With WC, we obtain for ScHfTi2C4 in P2/m (remark: doubtful: it includes the strain energy of another functional's geometry) a formation energy from the elements of -0.83 eV per atom.